We ran PBEsol+D3(BJ) on K$_{2}$SeBr$_{6}$ (No. 225) (remark: doubtful) and found that its hole effective mass (harmonic mean over directions) is 0.847 mₑ.
We ran PET-OMat-S (machine-learned potential) on AgCrS$_{2}$ (No. 160) (-2% biaxial strain in the (0001) plane) (remark: without LO-TO splitting) and found that its top zone-centre optical mode is 372 cm⁻¹.
When ZrN (No. 187) is calculated with PBEsol (remark: doubtful), the mean Fermi speed is 3.192 10⁵ m/s.
We ran rVV10 on a 2D sheet of SnSeTe (remark: doubtful) and found that its E$_{vac}$ − E$_{F}$ is 5.60 eV.
When Pb$_{4}$MgS$_{4}$Se (No. 8) is calculated with PBE, the ΔE$_{f}$ is -0.77 eV per atom.
We ran MACE-MPA-0 (machine-learned potential) on Cu$_{2}$H$_{2}$OS (No. 6) (-0.8% biaxial strain in the (001) plane) and found that its average volume per atom is 12.0 Å³ per atom.
When Ga2AlNAs2 (I-4m2) is calculated with PBE (remark: without LO-TO splitting), the top zone-centre optical mode is 444 cm⁻¹.
We ran PET-OMat-S (machine-learned potential) on Ru$_{2}$Co$_{2}$PdNi$_{3}$ (No. 25) (remark: without LO-TO splitting) and found that its top zone-centre optical mode is 234 cm⁻¹.